First-principles data

Q: What does r2SCAN meta-GGA give for Cr replacing Al at a screw-type threading dislocation with a c-type Burgers vector in hexagonal aluminium nitride (AlN) [P6$_{3}$mc] (b = [0001], line direction [0001], lowest-energy core found, one defect every 10.0 Å along the line)?
A: The shortest bond length of Cr at the dislocation core in the -1 charge state is 2.08 Å, the Löwdin charge on Cr at the dislocation core in charge state -1 is 1.21 e, the m$_{Hirshfeld}$(Cr) at the dislocation core, q = -1 is 3.48 μ_B, the distance from the dislocation core center to the most stable site, q = -1 is 1.7 Å and the excess Voronoi cell volume in the defect-free core at its preferred segregation site (charge state -1) is 18.8 %.

Q: What does HSE06 ΔSCF give for an Al atom (bonded to 4 O at 1.73 to 1.85 Å; 2.3 Å from the defect's centre; 3.6 Å into the amorphous Al2O3 from the interface) at an O vacancy (charge 0; 5.2 Å into the amorphous Al2O3 from the interface) in a stack of a-Al$_{2}$O$_{3}$ on a-SiO$_{2}$ (remark: atoms' shifts narrowly missed their lab check; one small model of the interface; the frozen core made Al's shifts 12% off in test molecules)?
A: The ΔE$_{B}$(Al 2p) relative to the same atom in the defect-free system is -0.38 eV.

Q: What does HSE06 hybrid DFT give for an Al vacancy in the interfacial region of pseudomorphic Al$_{0.5}$Ga$_{0.5}$N on GaN(0001) (Al$_{0.5}$Ga$_{0.5}$N side of interface 2, which is the N-polar (000-1) face of GaN, 6.0 Å in, 4 N nearest neighbours) (remark: one site in one model; one charge is only metastable; the defect moves or rebonds away from this site; not converged with the cell's size; this method missed its lab check)?
A: The E(+4/+3) − E$_{V}$, with E$_{V}$ of GaN is -0.15 eV, the thermodynamic transition level (+4/+3), energy below the conduction band edge of GaN is 3.36 eV, the E(+4/+3) − E$_{V}$, with E$_{V}$ of Al$_{0.5}$Ga$_{0.5}$N is 0.32 eV and the thermodynamic transition level (+4/+3), energy below the conduction band edge of Al$_{0.5}$Ga$_{0.5}$N is 3.83 eV.

Task: estimate the optB86b-vdW on r²SCAN geometries result for Mn diffusing by the vacancy mechanism in hexagonal osmium (Os) [P6$_{3}$/mmc] (occupying the Os lattice site, associated with a missing Os atom).
Answer: Mn magnetic moment in the lowest-energy configuration 1.84 μ_B

Q: What does r²SCAN+rVV10 give for the band of the skeletal bend at CH bonded to two C and Hf (the lower in wavenumber of 2 such; 4 modes per cell) at the reacting site before the step O-Hf(C5H5)2Cl* + H2O → O-Hf(C5H5)2(OH)* + HCl (earlier: HfCp2Cl2 binds at O-H and loses Cl as HCl) on α-cristobalite SiO2(101) with 4.9 single silanols per nm² (1.6 nm² cell) (remark: such values missed their lab check in r2SCAN+rVV10)?
A: The intensity-weighted mean harmonic frequency is 627 cm^-1 and the harmonic freq. (deuterated, H → D) is 554 cm^-1.

Q: What does HISS give for a Zr vacancy in tetragonal zirconium orthosilicate (ZrSiO$_{4}$) [I4$_{1}$/amd] (total magnetic moment 1 μB for q = -3 and 0 μB for q = -4) (remark: one charge is never the lowest (negative U); such values missed their lab check)?
A: The vertical optical emission energy, conduction band to defect, charge -3 before capture is 3.21 eV, the vertical optical transition energy for electron ionization at q = -4 is 6.41 eV, the vertical emission energy for recombination of a valence band hole with the defect in charge state -4 is 1.00 eV and the vertical excitation energy from the VBM to the defect level, initial charge state -3 is 4.21 eV.

Task: estimate the HSE06-D3(BJ)//r²SCAN+rVV10 result for the reaction Sb2(g) → Sb2* (adsorption of a growth species) on InP(110) surface without adsorbates (1.47 nm² supercell) (remark: not checked against measurements).
Answer: E$_{ads}$ (negative for exothermic adsorption) -2.25 eV

Q: What does HSE06-D3(BJ)//r²SCAN+rVV10 give for the reaction Zr(hfac)2* + F* + Hhfac(g) → Zr(hfac)3* + HF(g) at a top Zr atom (originally bonded to 6 F; already out on the surface, 6.4 Å from its lattice site) on fluorinated (-111) facet of m-ZrO$_{2}$ carrying 18.0 F per square nanometre (rebuilt surface geometry, in-plane cell area 1.33 nm²) (remark: not checked against measurements; crowded by its periodic images; the surface has many rebuilt forms, and lower ones may exist; the surface is metastable, as it has a lower form)?
A: The ΔE$_{uptake}$ of the ligand is 0.35 eV.

Q: What does HSE06 hybrid DFT give for a Ge–H defect pair ($\mathrm{Ge_{Si}}$–$\mathrm{H_{i}}$) in beta-trisilicon tetranitride [P6$_{3}$/m] (total magnetic moment 1 μB for q = -2 and 0 μB for q = -3, metastable configuration at q = -2) (remark: it has rearranged away from the named sites; one charge is never the lowest (negative U); the pair isn't bound at some charges; such values missed their lab check)?
A: The emission FWHM at 0 K for hole capture in charge state -3 is 0.54 eV.

Q: What does HSE06 hybrid DFT give for interstitial H near the interface of SiO$_{2}$ on the polar faces of Al$_{0.25}$Ga$_{0.75}$N (in Al$_{0.25}$Ga$_{0.75}$N, 4.8 Å from interface 2 on its N face (000-1) facing SiO$_{2}$, relaxed with 1 N bond(s) at charge +1 and 3 Al bond(s) at charge -1) (remark: one site in one model)?
A: The integrated spin density in charge state +1 is 0.00 μ_B, the d(H–N), shortest bond of the H atom, q = +1 is 1.009 Å and the net atomic charge on the H atom from IAO population analysis, charge state +1 is 0.25 e.

Q: What does r²SCAN+rVV10//rev-vdW-DF2 give for the reaction MoCp2Cl2* → Mo(cyclo[CCHCHCHCH])CpCl2* + H* on Mo(110) precovered with 9.1 NH per nm² (supercell area of 1.75 nm²) (remark: the same calculation in rev-vdW-DF2 missed its lab check on clean surfaces' barriers; the layer has a lower arrangement that the search missed; the layer rearranges into a higher form than its reference, and a lower one may exist; the barrier may be too low, as DFT didn't follow the whole path; any barrier to entering the layer is left out)?
A: The transition-state energy referenced to the vapour-phase reactant is -1.64 eV.

Q: What does transition-state theory with Eckart tunneling on CCSD(T)//ωB97X-D3(BJ) give for the gas-phase abstraction reaction of RuF5 with CH3 to give RuF4 and CH3F (remark: not checked against measurements; overstated, as the saddle lies below the reactants; its basis overbinds saddles with such heavy atoms, so the barrier is probably too low)?
A: The log₁₀ of the rate coefficient in cm³ molecule⁻¹ s⁻¹ at 100 °C in the high-pressure limit is -10.2, the log₁₀ of the rate coefficient in cm³ molecule⁻¹ s⁻¹ at 200 °C in the high-pressure limit is -10.8, the log₁₀ of the rate coefficient in cm³ molecule⁻¹ s⁻¹ at 300 °C in the high-pressure limit is -11.1 and the log₁₀ of the rate coefficient in cm³ molecule⁻¹ s⁻¹ at 400 °C in the high-pressure limit is -11.4.